{"formula": "HCOOH* decomposition to HCOO* and H* on the (110) face of molybdenum carrying 2.3 acetylacetonate groups per square nanometer", "case": "1.75 nm² cell, acac: acetylacetonate", "xc": "rev-vdW-DF2", "remark": "this method missed its lab check on clean surfaces' barriers; the layer has a lower arrangement that the search missed; any barrier to entering the layer is left out", "apparent activation energy relative to the gas-phase reactant [eV]": -0.83}
{"formula": "loss of one H atom from adsorbed CH₃OH to the Ru(0001) surface, leaving CH₂OH* and H*, at a fluorine precoverage of 11.8 atoms per nm²", "case": "surface cell area 1.02 nm²", "xc": "rev-vdW-DF2", "remark": "this method missed its lab check on clean surfaces' barriers; the barrier may be too high, as the path starts above the reactants' lowest state; any barrier to entering the layer is left out", "apparent activation energy relative to the gas-phase reactant [eV]": 0.02}
{"formula": "H₂O* decomposition to OH* and H* on the (111) face of iridium carrying 3.1 acetylacetonate groups per square nanometer", "case": "1.61 nm² cell, acac: acetylacetonate", "xc": "RPBE//rev-vdW-DF2", "remark": "the layer has a lower arrangement that the search missed; the barrier may be too high, as the path starts above the reactants' lowest state; counts from the reactant's rearranged layer; the top may be too high, as its layer is in a higher form than the reactant's; the search may have missed a lower arrangement of the layer; any barrier to entering the layer is left out; the top lies below the separated reactants or products", "apparent activation energy relative to the gas-phase reactant [eV]": 0.64}